Simulation summary

According to r²SCAN, Bi solute at a Σ17 [001](410) symmetric tilt GB in fcc Cu (solute at the most compressed Cu site of the GB, 1 atom per 0.79 nm²) (remark: this method missed its lab check) has a solute segregation energy, referenced to a substitutional site in bulk Cu (negative values favour segregation) of 0.19 eV.